{"compound": "Ti-alloyed polar Pca2₁ Hf0.5Zr0.5O2 with Ti on 6.25% of cation sites", "system": "lattice-matched to the polar phase's (111) plane under +1% biaxial strain, own minimum-energy orientation, cation disorder from a single Hf15Zr15Ti2O64 SQS", "method": "PBEsol", "remark": "not checked against measurements", "shortest edge of the pseudocubic cell [Å]": 5.031, "middle edge of the pseudocubic cell [Å]": 5.055, "longest edge of the pseudocubic cell [Å]": 5.265}
{"compound": "tetragonal (P42/nmc) HfO2 with Ti on 6.25% of the cation sites", "system": "clamped to the polar phase's (001) plane at -1% biaxial strain, in its own lowest orientation, one quasi-random Hf30Ti2O64 cell", "method": "r²SCAN+rVV10", "remark": "not checked against measurements; the tetragonal cell is distorted, and is tetragonal only on average", "shortest edge of the pseudocubic cell [Å]": 4.949, "middle edge of the pseudocubic cell [Å]": 5.112, "longest edge of the pseudocubic cell [Å]": 5.170}